monoclinic Ca₂BiInO₆ in P2₁/c by r2SCAN => E_f -2.17 eV/atom
tetragonal Sr₂Y₄Sb₃N₂ in I4/mmm by r²SCAN+rVV10 => E_f -1.45 eV/atom
tetragonal Ti₂RhPt₉ in P4/mmm by r2SCAN => E_f -0.62 eV/atom
triclinic strontium iodate in P1̄ by r2SCAN => E_f -1.14 eV/atom [experiment: formation enthalpy -1019.2 kJ/mol (298 K)]